Simulation summary

a-InGaZnO (In:Ga:Zn = 2:3:1), O atom (bonded to 1 In, 2 Ga and 1 Zn at 1.90 to 2.47 Å), melt-quench model no. 8, without defects by DFT (r2SCAN) (remark: such values missed their lab check; a learned potential made the glass) => ¹⁷O quadrupole coupling constant (C_Q) 6.05 MHz, quadrupolar asymmetry parameter ηQ 0.16
a-InGaZnO (In:Ga:Zn = 10:1:1), O atom (bonded to 4 In at 2.12 to 2.20 Å), melt-quench model no. 7, without defects by DFT (r2SCAN) (remark: such values missed their lab check; a learned potential made the glass; the sign means little, as η is near 1) => ¹⁷O quadrupole coupling constant (C_Q) 1.61 MHz, quadrupolar asymmetry parameter ηQ 0.99
amorphous-phase Ga2O3, O atom (bonded to 3 Ga; to 2 Ga without the defect; 2.38 Å from the defect) at interstitial H (charge -1; as H on metal; nearest metals Ga at 1.5 Å, Ga at 2.2 Å, Ga at 2.7 Å, Ga at 2.8 Å and Ga at 2.9 Å) by DFT (r2SCAN) (remark: such values missed their lab check; a learned potential made the glass; usually not the lowest form at this charge) => ¹⁷O quadrupole coupling constant (C_Q) 3.52 MHz, quadrupolar asymmetry parameter ηQ 0.52
the gas-phase abstraction Sc(acac)3 + OH → Sc(CH3C(O)CHC(CH2)O)(acac)2 + H2O, acac: acetylacetonate by transition-state theory with Eckart tunneling on PBE0-D3(BJ)//ωB97X-D3(BJ) (remark: not checked against measurements; overstated, as the saddle lies below the reactants) => log₁₀ of the second-order rate constant (cm³ molecule⁻¹ s⁻¹) in the infinite-pressure limit at 100 °C -10.1, log₁₀ of the second-order rate constant (cm³ molecule⁻¹ s⁻¹) in the infinite-pressure limit at 200 °C -10.7, log₁₀ of the second-order rate constant (cm³ molecule⁻¹ s⁻¹) in the infinite-pressure limit at 300 °C -11.1, log₁₀ of the second-order rate constant (cm³ molecule⁻¹ s⁻¹) in the infinite-pressure limit at 400 °C -11.3